Computed values

[r2SCAN+rVV10] PuTe2 (P4/nmm): permittivity at 633 nm (ε1) = 1.7, permittivity at 633 nm (ε2) = 5.7
[r2SCAN] CaPd6In6 (Immm): plasma frequency = 4.47 eV, rms Fermi velocity = 4.97 ×10⁵ m/s, resistivity times mean free path = 14.3 ×10⁻¹⁶ Ω m², lowest plasma frequency = 3.47 eV, highest plasma frequency = 5.85 eV, resistivity times mean free path along best axis = 9.62 ×10⁻¹⁶ Ω m²
[r2SCAN+SOC] CsNa2Cl3·2H2O (C2/c): valence spin splitting = 0.00 meV, valence spin splitting coefficient α = 0.00 eV Å, conduction spin splitting = 0.00 meV, conduction spin splitting coefficient α = 0.00 eV Å
[r2SCAN+U] MnP2O7 (P21/c): mean electron effective mass = 0.99 m_e
[r2SCAN] Ca2IrAuC (P4/mmm): mean Bader basin volume (Ca) = 13.3 Å³, mean Bader basin volume (Ir) = 26.6 Å³, mean Bader basin volume (Au) = 33.5 Å³, mean Bader basin volume (C) = 13.3 Å³
[r2SCAN] Sr2Au4Ge3Sb (P-4m2): resistivity times mean free path along worst axis = 24.7 ×10⁻¹⁶ Ω m²
[r2SCAN] tau-boride Ni21B6Sb2: unscreened plasma energy of free electrons = 2.42 eV, plasmonic quality −ε1/ε2 at 633 nm = 0.24, sunlight absorbed by an opaque piece = 41 %, daylight through a 10 nm film = 30 %, mean interband ε2 from 800 to 2500 nm = 44
[r2SCAN] BaAg2Ga3 (Cmcm): width of hyperbolic range = 0.00 eV, mean interband ε2 from 800 to 2500 nm = 39
[r2SCAN] CdGe(PO4)2 (C2/m): mean Bader basin volume (Cd) = 14.7 Å³, mean Bader basin volume (Ge) = 5.8 Å³, mean Bader basin volume (P) = 2.8 Å³, mean Bader basin volume (O) = 13.8 Å³
[r2SCAN] ScFeGe3 (Pbcm): nearest neighbours (Fe–Ge) = 2.47 Å, nearest neighbours (Ge–Ge) = 2.62 Å, nearest neighbours (Sc–Ge) = 2.84 Å
[r2SCAN shifted to the HSE06 gap] Sc2O2Te (I4/mmm): calculated onset above band gap = 1.97 eV, onset of direct absorption at 10 per μm = 2.65 eV, direct absorption at 589 nm = 0.00 per μm, efficiency of an ideal solar cell 0.5 μm thick by direct absorption = 1.3 %
[r2SCAN] Zn3(PO4)2 (P21/c): formation energy = -2.12 eV/atom; vs measured: Zn3(PO4)2 (phase not stated): formation enthalpy = -2892 kJ/mol (298 K)
[r2SCAN] Co3Te4 (Fd-3m): states at Fermi level with spin-orbit coupling = 0.30 per eV per atom
[r2SCAN shifted to the HSE06 gap] Cs2Sr2PuO6 (C2/m): refractive index at long wavelengths = 1.83, electronic permittivity = 3.35, refractive index at 589 nm = 1.88, birefringence at long wavelengths = 0.069, birefringence at 589 nm = 0.082, onset of direct absorption at 1 per μm = 2.71 eV
[r2SCAN+rVV10] SnS (P63mc): interband onset = 1.82 eV, sunlight absorbed by an opaque piece = 68 %, daylight through a 10 nm film = 46 %, width of hyperbolic range = 0.00 eV, mean interband ε2 from 800 to 2500 nm = 0.20
[r2SCAN] RbNaHgF6 (P312): mean electron effective mass = 18.00 m_e
[r2SCAN+rVV10 shifted to the HSE06 gap] (NH3OH)C3H2O2N9 (P1): refractive index at long wavelengths = 1.95, electronic permittivity = 3.80, refractive index at 589 nm = 2.14, birefringence at long wavelengths = 0.825, birefringence at 589 nm = 1.137, onset of direct absorption at 1 per μm = 2.43 eV
[r2SCAN+U+rVV10] Ag2MnSnCl6 (R-3): electrons per atom (filled shells, Ag 4d) = 9.9, band centre from the valence band top (filled shells, Ag 4d) = -1.91 eV, electrons per atom (filled shells, Mn 3d) = 5.2, band centre from the valence band top (filled shells, Mn 3d) = -3.38 eV, electrons per atom (filled shells, Sn 5s) = 2.0, band centre from the valence band top (filled shells, Sn 5s) = -4.72 eV
[r2SCAN+rVV10] RbCdRuBr6 (C2): electrons per atom (filled shells, Rb 4p) = 6.0, band centre from the valence band top (filled shells, Rb 4p) = -10.41 eV, electrons per atom (filled shells, Cd 4d) = 10, band centre from the valence band top (filled shells, Cd 4d) = -8.10 eV, electrons per atom (filled shells, Ru 4d) = 6.7, band centre from the valence band top (filled shells, Ru 4d) = -2.19 eV
[r2SCAN+rVV10] CsIn2Bi2 (I4/mmm): field gradient Vzz (Cs) = 0.04 ×10²¹ V/m², field gradient's asymmetry (Cs) = 0.00, quadrupole coupling size (Cs) = 0.0034 MHz, highest NQR line (Cs) = 0.0007 MHz, field gradient Vzz (In) = -2.85 ×10²¹ V/m², field gradient's asymmetry (In) = 0.00
[r2SCAN+rVV10] C5H10ClN3 (P21/c): distance to the next valence band = 0.00 eV
[r2SCAN] SrCaAu4 (P6/mmm): bulk modulus = 64 GPa
[r2SCAN+rVV10] Ba2SiAs3 (Cmce): density = 4.94 g/cm³
[r2SCAN] TaRh2Pt (P4/mmm): colour CIELAB (L*) = 82, colour CIELAB (a*) = 0.00, colour CIELAB (b*) = 1, colour CIELAB (C*) = 1
[r2SCAN+U] CrNbO4 (Pbcn): net magnetic moment = 0.50 μB/atom
[r2SCAN] OsGe2 (C2/m): electrons per atom (filled shells, Os 5d) = 7.1, band centre from the Fermi level (filled shells, Os 5d) = -3.55 eV, electrons per atom (filled shells, Ge 4s) = 1.4, band centre from the Fermi level (filled shells, Ge 4s) = -9.32 eV, electrons per atom (filled shells, Ge 4p) = 2.6, band centre from the Fermi level (filled shells, Ge 4p) = -4.78 eV
[r2SCAN] Na3Lu(CO3)3 (Ama2): hole mass (along a) = 1.8 m_e, hole mass (along c) = 4.7 m_e, hole mass (along b) = 7.2 m_e
[r2SCAN] WC-type ZrS (remark: metallic, and in good metals electrons carry most of the heat): bulk over shear modulus = 1.59, longitudinal sound speed = 6.88 km/s, transverse sound speed = 4.02 km/s, mean sound speed = 4.46 km/s, Debye temperature = 507 K, minimum lattice thermal conductivity = 1.2 W/(m K)
[r2SCAN] Mg8Zn2Sn (C2/m): states at the Fermi level = 0.33 per eV per atom
[r2SCAN] Ca2Ag4InGa3 (P-4m2): absorption of a small sphere in water (400 to 700 nm) = 31 μm²/μm³, absorption of a small sphere in water (700 to 1350 nm) = 3.7 μm²/μm³
[r2SCAN] Pd3Pt2Au4 (C2/m): mean Bader basin volume (Pd) = 14.9 Å³, mean Bader basin volume (Pt) = 16.9 Å³, mean Bader basin volume (Au) = 16.6 Å³
[r2SCAN] LaRhIn3 (Pnma): mean Bader basin volume (La) = 24.9 Å³, mean Bader basin volume (Rh) = 22.1 Å³, mean Bader basin volume (In) = 24.4 Å³